{"formula": "Zn2Co3O8", "sg": "P-1", "xc": "r2SCAN+U shifted to the HSE06 gap", "static refractive index n(0)": 2.73, "ion-clamped dielectric constant": 7.46, "real refractive index (589 nm)": 3.22, "optical birefringence (λ → ∞)": 0.387, "Δn at 589 nm": 0.696, "direct absorption onset at α = 1 μm⁻¹ [eV]": 2.17}